CH3C(C)C(CH2)CH3* + O* → CH3C(C)C(CH)CH3* + OH* step on the (0001) surface of Ru by optB88-vdW//rev-vdW-DF2 (remark: the same calculation in rev-vdW-DF2 missed its lab check) → transition-state energy relative to the separately adsorbed reactants 1.53 eV
formation of Ta(CH3CH(CH2)CH3)Cl4* and Al(CH3CH(CH2)CH3)2Cl* from TaCl4* and Al(CH3CH(CH2)CH3)3Cl* on the Al-terminated (110) facet of Al3Ta by RPBE//rev-vdW-DF2 (remark: the program warned about an electronic state; the surface itself rearranges) → transition-state energy relative to the separately adsorbed reactants 2.11 eV
conversion of surface-bound Al(CH3)2 and WO2Cl2 into surface-bound Al(CH3)2Cl and WO2Cl on W(110) by r2SCAN+rVV10//rev-vdW-DF2 (remark: the same calculation in rev-vdW-DF2 missed its lab check; a pose with a barely broken bond is lower; only an estimate, as no saddle converged) → transition-state energy relative to the separately adsorbed reactants 0.11 eV
Al(CH3CH(CH2)CH3)3(ad) + TiI4(ad) → Al(CH3CH(CH2)CH3)3I(ad) + TiI3(ad) on γ-TiAl(110) (Al-terminated) by r2SCAN+rVV10//rev-vdW-DF2 (remark: the same calculation in rev-vdW-DF2 missed its lab check; the energy of spin polarization is rev-vdW-DF2's; an adsorbed state has a lower form, perhaps behind a barrier; the program warned about an electronic state; close to its periodic image, so may depend on the cell's size; a lower minimum lies just before the saddle; only an estimate, as no saddle converged; the slab's lower magnetic state isn't used; the top lies below the separated reactants or products) → transition-state energy relative to the separately adsorbed reactants -0.74 eV
reaction Cu(acac)* + O* → Cu(CH3C(O)CHC(CH2)O)* + OH* on Cu(111), acac: acetylacetonate by r2SCAN+rVV10//rev-vdW-DF2 (remark: the same calculation in rev-vdW-DF2 missed its lab check) → transition-state energy relative to the separately adsorbed reactants 0.59 eV
surface reaction AlI3(ads) + ScI3(ads) → AlI4(ads) + ScI2(ads) on Al/Sc-terminated Al3Sc(111) by r2SCAN+rVV10//rev-vdW-DF2 (remark: the same calculation in rev-vdW-DF2 missed its lab check; the barrier may be too low, as DFT didn't follow the whole path; only an estimate, as no saddle converged; the top lies below the separated reactants or products) → transition-state energy relative to the separately adsorbed reactants 0.99 eV
the reaction C2H5* + O* → C2H4* + OH* on Rh(111) by r2SCAN+rVV10//rev-vdW-DF2 (remark: the same calculation in rev-vdW-DF2 missed its lab check; the slab's lower magnetic state isn't used) → transition-state energy relative to the separately adsorbed reactants 1.05 eV
reaction Ti(N(CH3)2)2(NH2)* + H* → Ti(N(CH3)2)(NH2)* + HN(CH3)2* on N/Ti-terminated TiN(100) by RPBE//rev-vdW-DF2 (remark: the saddle is only one stage's, and another may be higher; DFT didn't follow the whole path) → transition-state energy relative to the separately adsorbed reactants 1.07 eV
reaction MoCp2Cl2* + Al(CH3)3* → MoCp2Cl* + Al(CH3)3Cl* on Mo(110) by optB88-vdW//rev-vdW-DF2 (remark: the same calculation in rev-vdW-DF2 missed its lab check; the barrier may be far too high, as the path may not begin at the reactant's lowest pose; DFT didn't follow the whole path) → transition-state energy relative to the separately adsorbed reactants 0.89 eV
reaction of adsorbed MoCl2 with adsorbed H to form adsorbed MoCl and adsorbed HCl on the Si-terminated (112) surface of MoSi2 in the tetragonal structure by rev-vdW-DF2 (remark: this method missed its lab check) → transition-state energy relative to the separately adsorbed reactants 1.74 eV
C2H5* + O* → CH3CH* + OH* step on the (211) surface of Ir by r2SCAN+rVV10//rev-vdW-DF2 (remark: the same calculation in rev-vdW-DF2 missed its lab check) → transition-state energy relative to the separately adsorbed reactants 1.74 eV
CH3C(CH)O* + O* → CH3C(C)O* + OH* step on the (0001) surface of Co by rev-vdW-DF2 (remark: this method missed its lab check) → transition-state energy relative to the separately adsorbed reactants 1.27 eV
reaction between adsorbed NH2 and adsorbed O giving adsorbed NH and adsorbed OH on Si-terminated C49-TiSi2(021) (indexed with a < c < b) by r2SCAN+rVV10//rev-vdW-DF2 (remark: the same calculation in rev-vdW-DF2 missed its lab check) → transition-state energy relative to the separately adsorbed reactants 0.81 eV
reaction MoH(NH2)Cp2* + H* → Mo(NH2)Cp2* + H2* on Mo/N-terminated β-Mo2N(001) by r2SCAN+rVV10//rev-vdW-DF2 (remark: the same calculation in rev-vdW-DF2 missed its lab check; further bonds break past the saddle) → transition-state energy relative to the separately adsorbed reactants 1.31 eV
conversion of adsorbed RhH(PF3)2 and adsorbed hydrogen into adsorbed Rh(PF3)2 and adsorbed H2 on Al/Rh-terminated RhAl(110) by RPBE//rev-vdW-DF2 (remark: a much lower path may exist; only an estimate, as no saddle converged) → transition-state energy relative to the separately adsorbed reactants 1.65 eV
TiHF3* + H* → TiF3* + H2* on Al-terminated Al3Ti(110) by optB88-vdW//rev-vdW-DF2 (remark: the same calculation in rev-vdW-DF2 missed its lab check; the saddle is only one stage's, and another may be higher; DFT didn't follow the whole path) → transition-state energy relative to the separately adsorbed reactants 0.88 eV